| Compound | Symmetry | Case | Theory | Remark | Result |
|---|---|---|---|---|---|
| molybdenum dioxide (MoO₂) | Fd-3m, no. 227 | (001) face, 6.1 Å slab | BLYP | - | near-Fermi-level density of states (DOS, window half-width ≈ 0.2 eV) 0.452 states/eV per atom |
| Pb₂Sc₂Se₅ | P-3m1, no. 164 | P on the Se site (PSe) (next to 3 Sc), sublattice concentration 1/20 | rev-vdW-DF2 | doubtful: the moment doesn't fit the electron count, so bands are partly filled on this k-mesh | total spin magnetic moment of the cell 0.782 μ_B; maximum site-projected spin moment 0.208 μ_B |
| WMo₂Si₆ | C222, no. 21 | (001) face, 6.6 Å slab | HSE06+D3(BJ) | - | E_vac − EF 4.26 eV |
| La₇Ni₃ | P6₃mc, no. 186 | Pd on the Ni site (PdNi), x_Pd = 8.33% | DFT-r2SCAN | - | near-Fermi-level density of states (DOS, window half-width ≈ 0.4 eV) 1.030 states/eV per atom |
| β-germanium(IV) nitride | P6₃/m, no. 176 | - | HSE06@PBE | - | calculated max. energy gap near EF 3.307 eV; calculated E_gap (HOMO-LUMO) 3.307 eV |
| bismuth telluride iodide (BiTeI) | P3m1, no. 156 | free-standing 2D crystal, 3-layer stack | PBE+D3(BJ) | doubtful | CBM depth below vacuum 3.83 eV |
| Sr₂Sc₂CAs₂ | P-6m2, no. 187 | - | DFT-r2SCAN | - | near-Fermi-level density of states (DOS, window half-width ≈ 0.4 eV) 0.226 states/eV per atom |
| ordered SnS₁.₅Te₀.₅ | R-3m, no. 166 | neutral Te monovacancy (VTe), supercell of 24 atoms | DFT-PBEsol | - | average outward movement of the atoms coordinating the defect site 0.079 Å; largest displacement magnitude among host-lattice atoms 0.478 Å |
| HfZrTaNb₂N₅ | Imm2, no. 44 | - | DFT-r2SCAN | - | V/N 11.2 Å3/atom |
| PbCdSe₂ | R-3m, no. 166 | - | GLLB-SC | - | reciprocal of the direction-averaged inverse hole effective mass 0.464 m0 |
| LiNH₂O₃ | P2₁/c, no. 14 | free-standing 2D crystal, 2-layer stack | PBEsol+D3(BJ) | - | valence band maximum below the vacuum level 5.63 eV |
| Ru₂Pt | C2/m, no. 12 | (110) face, 7.8 Å slab | SevenNet-l3i5 (machine-learned potential) | - | surface energy per unit area 2.39 J/m2 |